DFT results

C$_{2}$NbSi (No. 31), neutral point defect V$_\text{C}$ (next to 3 Nb and 1 Si), 32-atom cell; DFT (PBEsol); DOS near E$_{F}$ (about ±0.4 eV) 0.444 states/eV per atom
F$_{8}$Ni$_{2}$SrZn (No. 65); DFT (PBEsol); wavenumber of the lowest-lying optical phonon at the Brillouin zone centre (negative if imaginary) 18.95 cm⁻¹
chromium tetraboride (No. 71); SOGGA11; DOS near E$_{F}$ (about ±0.4 eV) 0.160 states/eV per atom
AgCu$_{2}$S$_{4}$Ti (No. 121); optPBE-vdW; DOS near E$_{F}$ (about ±0.4 eV) 0.660 states/eV per atom